We ran r2SCAN-D4//ωB97X-D3(BJ) on the gas-phase dissociative ionization e⁻ + SiH3(StBu) → SiH3 + StBu⁺ (rearranged) + 2 e⁻ (remark: not checked against measurements) and found that its thermodynamic energy threshold E_thr at 0 K is 9.66 eV.